| Formula | Space group | Functional | Result |
|---|---|---|---|
| SrSnS2 | P4/mmm, no. 123 | r2SCAN meta-GGA | lowest optical phonon at the zone centre (negative if imaginary) -137.5 cm⁻¹ |
| Ti2H | C2/m, no. 12 | HSEsol | density of states within about 0.2 eV of the Fermi level 0.719 states/eV per atom; mean Fermi velocity 4.820 10⁵ m/s |